Simulation summary

Ga3AlP3As [Cm, #8], (010) surface plane, t_film = 7.9 Å | GGA-PBEsol | E_vac − E_CBM 4.09 eV
altaite (lead(II) telluride), (110) surface plane, t_film = 11.6 Å | MS2 | calculated bandgap 0.40 eV; vs measured: bulk PbTe (NaCl type, Fm-3m): band gap 0.29 eV (at L)
Sn4SiGe3 [P3m1, #156], neutral Vac_Si defect, 32-atom cell, chemical potentials of the pure elements | GGA-PBEsol | energy of formation -0.01 eV
InGaAlN3 [P21, #4], (001) surface plane, t_film = 14.7 Å | GGA-PBEsol | VBM depth below vacuum 6.14 eV
HfC (hafnium monocarbide), film with its surfaces parallel to the (001) planes, roughly 12 Å in thickness, outermost Hf sites occupied by Zr | GGA-PBEsol | work function Φ 4.05 eV
TaC, (001) film, about 9 Å thick | GGA-PBE | work function Φ 3.32 eV
MgGeTi2O6 [R3, #146] | GGA-PBEsol | maximum zone-centre vibrational frequency of the computational cell 695.3 cm-1
PdNiInSb, film with its surfaces parallel to the (100) planes, thickness t ≈ 7 Å (ordered-cell indices) | GGA-PBEsol | calculated bandgap 0.00 eV
RbLiF2 [C2/c, #15], (001) surface plane, t_film = 11.6 Å | HSE06@PBE | calculated bandgap 7.08 eV
IrPtGe2 [Pmn21, #31], (100) surface plane, t_film = 3.7 Å | r²SCAN | mean distance to the closest neighbouring atom 2.466 angstrom | slab thickness between the outermost nuclei 2.628 angstrom | smallest interatomic separation 2.466 angstrom
Y2ScAlN4 [R-3m, #166] | GGA-PBE | mean atomic volume 12.4 Å^3/atom
ScInGa2Al2N6 [Cm, #8] | r²SCAN | directional harmonic mean hole mass ⟨1/m_h*⟩⁻¹ 1.461 m₀ | mixing enthalpy with respect to Cm ScGa3Al2N6 and Cm ScIn3Al2N6 20.74 meV atom⁻¹
Ag2HfWS6 [R3, #146], neutral Li_i defect, supercell of 30 atoms | DFT-LDA | calculated energy gap between occupied and unoccupied states 0.000 eV
Zr4TiCN4 [Immm, #71] | r²SCAN | formation energy per atom -1.79 eV per atom
ZrTiC2 [R-3m, #166] | GGA-PBEsol | average DOS within approximately ±0.4 eV of the Fermi level 0.166 states/eV per atom
β-InSe [P63/mmc], sheet, 1 layer | PBE+D3(BJ) | cleavage energy E_cl 0.30 J m-2
Zn2SeTe [P3m1, #156] | r2SCAN+SOC | mean atomic volume 25.6 Å^3/atom
Pb2SnS2Se [P3m1, #156], (11-20) surface plane, t_film = 8.5 Å | PW91 | E_vac − E_CBM 3.37 eV
HfSSe [P21/m, #11], 2D form, 1 ML | optB88-vdW | E_vac − E_CBM 5.22 eV
InAl2P3 [P3m1], (11-20) surface, 8.0 Å film | GGA-PBE | E_vac − E_CBM 4.13 eV
rhombohedral antimony [R-3m, #166], (0001) surface plane, t_film = 3.7 Å | CHGNet 0.3.0 (machine-learned potential) | specific surface energy 0.17 J m-2
Sn5GeN8 [Pm, #6] | DFT-LDA (remark: doubtful: it includes the strain energy of another functional's geometry) | mixing enthalpy with respect to P63/m Sn3N4 and P63/m Ge3N4 30.93 meV atom⁻¹
tetragonal tungsten disilicide, (001) surface plane, t_film = 15.7 Å | GGA-PBE | specific surface energy 2.49 J m-2
SiGe3 [P-4m2, #115] | WC | K_0 73 GPa